DFT results

HSE06 on r2SCAN geometries gives a Zn atom (bonded to 4 O; 3.09 Å from the defect) at an O vacancy holding one H (charge +1; as H on metal; the missing O was bonded to 4 Zn; nearest metals Zn at 1.9 Å, Zn at 2.0 Å, Zn at 2.1 Å, Zn at 3.1 Å and Zn at 3.1 Å) in amorphous In-Zn-O with In:Zn = 1:5 (remark: such values missed their lab check; a learned potential made the glass) a ⁶⁷Zn NMR quadrupolar coupling parameter C_Q of 31.8 MHz.
HSE06 on r2SCAN+rVV10 geometries gives Ba-substituted polar orthorhombic Hf$_{0.5}$Zr$_{0.5}$O$_{2}$ with Ba on 3.12% of cation sites and 1.56% of the O sites vacant to compensate it ((111) epitaxial film, biaxial strain of 0%, alloy modelled by one Zr$_{16}$Hf$_{15}$BaO$_{63}$ SQS, spatially uniform switching via a tetragonal structure) a calculated VBM–CBM gap (at the transition state) of 5.34 eV.
r2SCAN on HSE06 geometries gives N replacing O next to N replacing O in monoclinic ZrO$_{2}$ (charge -1, spin 1/2, on the O site with 4 Zr at a mean 2.21 Å and the O site with 4 Zr at a mean 2.21 Å, about Ci symmetry, nucleus: O with 4 Zr at 2.15 to 2.26 Å, 2.73 Å from the atom with the most spin, mean of 2 alike) (remark: this charge is never the stable one) a nuclear quadrupole coupling constant of ¹⁷O of -0.73 MHz and a local spin population from Voronoi analysis of 0.006 electrons.
HSE06-D3(BJ) on r2SCAN+rVV10 geometries predicts that one Cl atom on free-standing monolayer H-phase MoS$_{2}$ with the closest cross-face pair of S vacancies (at the transition state for permeation) (remark: bonds of the sheet break open) has a total spin moment M$_{s}$ of 1 Bohr magnetons, a largest counter-aligned local moment, magnitude within its PAW sphere of 0.99 Bohr magnetons, a largest site-projected magnetic moment, absolute value within its PAW sphere of 1.05 Bohr magnetons and a calculated E$_{LUMO}$ − E$_{HOMO}$ at Γ (79 sheet atoms per periodic cell) of 1.36 eV.
PBE0-D3(BJ)/SMD//B3LYP-D4 predicts that the aqueous-phase H$_{2}$O$_{2}$ oxidation of the Si-Si bond in a Si(OH)$_{3}$-Si(SiH$_{3}$)(GeH$_{3}$)$_{2}$ cluster representing SiGe (stepwise oxidation mechanism, 3 additional explicit waters, etchant concentration 1 mol/L) (remark: this method missed its lab check) has a ΔG$_{RC}$ relative to isolated reactants (T = 25 °C) of 6.0 kJ mol⁻¹, a ΔG at 25 °C from the separated reactants to the first transition state (Si–O bond formation with hydrogen transfer) of 67.6 kJ mol⁻¹, a ΔG(INT) vs. separated reactants (adduct, 25 °C) of 65.2 kJ mol⁻¹, a Gibbs free energy of TS2 (Si–O bond formation, Si–Si and O–O bond cleavage, 2 H transfers) relative to the separated reactants at 25 °C of 82.4 kJ mol⁻¹ and a Gibbs energy ΔG of the post-reactive complex relative to the reactants at infinite separation (25 °C) of -485.8 kJ mol⁻¹.
r²SCAN predicts that K at an Hf site in a-Hf$_{41}$Si$_{11}$N$_{48}$ (site average) (remark: not checked against measurements; a learned potential made the glass) has an E$_{sub}$ (vs. bulk K and bulk Hf) of 3.34 eV.
RPBE//rev-vdW-DF2 gives the reaction Mo(CH2CHCH2)Cp(CO)2* → Mo(CH2CHCH2)(CO)2* + (Cp)* on Mo(110) precovered with 4.6 O per nm² (1.75 nm² cell) (remark: the barrier may be too high, as the path starts above the reactants' lowest state; DFT didn't follow the whole path; the clean surface's value is doubtful) a transition-state energy relative to that on the clean surface, both referenced to the gas phase of 1.43 eV.
optB86b-vdW on r2SCAN geometries gives a Cr interstitial in V$_{2}$N (vanadium nitride) (No. 162) (remark: not checked against measurements) a heat of solution of Cr from bulk chromium of 4.29 eV.